{"compound": "missing O atom near the interface of amorphous Al₂O₃ with amorphous InGaZn₄O₇", "system": "distance to interface 2 = 3.8 Å, in a-InGaZn₄O₇, nearest neighbors 1 × Ga, 1 × In, 1 × Zn", "method": "DFT-r2SCAN", "remark": "one site in one model; a metastable level in HSE06; the glass itself may hold the carrier; the defect moves or rebonds away from this site; a nearby site is lower; a lower state of another sort isn't counted; not converged with the cell's size; a lower structure may be missing; the same calculation in HSE06 missed its lab check", "trap energy ET − EV for the +2/+1 transition, with respect to the a-InGaZn₄O₇ valence band [eV]": 0.93}
{"compound": "missing O atom with 2 H atoms added, near the boundary of amorphous HfO₂ on amorphous InGaZn₄O₇", "system": "0.9 Å deep in a-InGaZn₄O₇, measured from interface 2", "method": "TASK", "remark": "one site in one model; the glass itself may hold the carrier; the passivant doesn't stay bonded at the defect; a nearby site is lower; a lower state of another sort isn't counted; includes a wider rearrangement of the stack; the same calculation in HSE06 missed its lab check", "trap energy ET − EV for the +4/+2 transition, with respect to the a-InGaZn₄O₇ valence band [eV]": 0.27}